Calculated properties

1. gas-phase reaction Li(NMe2) → Li + NMe2: a collision-limit estimate on ωB97M(2)//PBE0-D3(BJ) (remark: not checked against measurements) log10 k_∞ (s⁻¹), upper bound, 200 °C -9.5, log10 k_∞ (s⁻¹), upper bound, 300 °C -4.9, log10 k_∞ (s⁻¹), upper bound, 400 °C -1.8
2. gas-phase reaction SiH3(dmp) → SiH3 + dmp, dmp: 3-dimethylaminopropyl: a collision-limit estimate on ωB97M-V//PBE0-D3(BJ) (remark: not checked against measurements) log10 k_∞ (s⁻¹), upper bound, 200 °C -20.6, log10 k_∞ (s⁻¹), upper bound, 300 °C -13.5, log10 k_∞ (s⁻¹), upper bound, 400 °C -8.6
3. the gas-phase reaction Fe(cod)(CO)3 → Fe(cod)(CO)2 + CO, cod: 1,5-cyclooctadiene: a collision-limit estimate on CCSD(T)//PBE0-D3(BJ) (remark: not checked against measurements) log10 k_∞ (s⁻¹), upper bound, 200 °C 2.9, log10 k_∞ (s⁻¹), upper bound, 300 °C 5.7, log10 k_∞ (s⁻¹), upper bound, 400 °C 7.6
4. gas-phase reaction Hf(NCO)(OMe)3 → Hf(OMe)3 + NCO: a collision-limit estimate on ωB97M(2)//PBE0-D3(BJ) (remark: not checked against measurements) log10 k_∞ (s⁻¹), upper bound, 200 °C -37.8, log10 k_∞ (s⁻¹), upper bound, 300 °C -27.6, log10 k_∞ (s⁻¹), upper bound, 400 °C -20.4
5. the gas-phase reaction Sb(OtBu)3 → Sb(OtBu)2 + OtBu: a collision-limit estimate on ωB97M(2)//PBE0-D3(BJ) (remark: not checked against measurements) log10 k_∞ (s⁻¹), upper bound, 200 °C -15.9, log10 k_∞ (s⁻¹), upper bound, 300 °C -9.5, log10 k_∞ (s⁻¹), upper bound, 400 °C -5.0
6. gas-phase reaction CuCl(C2H4) → CuCl + C2H4: a collision-limit estimate on ωB97M-V//PBE0-D3(BJ) (remark: not checked against measurements; unsure, as CCSD(T) disagrees) log10 k_∞ (s⁻¹), upper bound, 200 °C 0.7, log10 k_∞ (s⁻¹), upper bound, 300 °C 3.6, log10 k_∞ (s⁻¹), upper bound, 400 °C 5.6
7. gas-phase reaction Ru(triaz)3 → Ru(triaz)2 + triaz, triaz: 1,3-diisopropyltriazenido: a collision-limit estimate on ωB97M-V//PBE0-D3(BJ) (remark: not checked against measurements) log10 k_∞ (s⁻¹), upper bound, 200 °C -11.2, log10 k_∞ (s⁻¹), upper bound, 300 °C -5.2, log10 k_∞ (s⁻¹), upper bound, 400 °C -1.0
8. gas-phase reaction BMe2(StBu) → BMe2 + StBu: a collision-limit estimate on PBE0-D3(BJ) (remark: not checked against measurements) log10 k_∞ (s⁻¹), upper bound, 200 °C -27.6, log10 k_∞ (s⁻¹), upper bound, 300 °C -19.3, log10 k_∞ (s⁻¹), upper bound, 400 °C -13.5